Calculations on YRh2AlGa in Fmm2 with rSCAN (remark: doubtful: it includes the strain energy of another functional's geometry) yield an energy relative to the composition-weighted average of YRh2Ga2 and YRh2Al2 in their I4/mmm forms of -7.463 meV/atom.